{"formula": "CoCu intermetallic", "sg": "P-6m2, hexagonal", "case": "(11-20) surface plane, 7.5 Å film", "xc": "DFT-PBE", "work function [eV]": 4.4}